First-principles data

crystal	symmetry	system	functional	remark	result
BCo2	I4/mcm	at 8 GPa	HSE12s	doubtful: it relaxed to a cell whose proportions differ from the given one's by over 8%	lowest zone-centre optic mode frequency (negative when imaginary) -490.6 cm-1
Co3GaMn2	Cmmm	-	DFT-PBEsol	without LO-TO splitting	top zone-centre optical mode 298 cm-1
AlAs4BGaIn	Pm	-	DFT-PBEsol	-	isotropic shear modulus μ (Hill approximation) 40.83 GPa; Young's modulus (Voigt–Reuss–Hill average) 103.2 GPa; Poisson's ratio (Hill) 0.264; hardness (Vickers, empirical estimate) 6.166 GPa; polycrystalline longitudinal sound velocity 5.029 km/s; v_t (polycrystal) 2.847 km/s
Al5Rh3	P-6m2	-	DFT-r2SCAN	-	calculated band gap E_g 0.0 eV
MgTaGe	P4/nmm	-	DFT-PBEsol	-	B_0 105 GPa
Al4AsInSb4	R3m	+0.75% uniaxial strain along [11-20]	DFT-r2SCAN	-	ΔE vs. the undeformed cell 0.416 meV/atom; uniaxial stress (tension positive) 0.605 GPa
BaIrNiCu	R3m	+0.8% biaxial strain in the (0001) plane	DFT-HSE06	-	lowest zone-centre optic mode frequency (negative when imaginary) 44.07 cm-1
AlCu3Ga2S6	C2/m	-	DFT (LDA)	doubtful	electron band mass 0.31 m0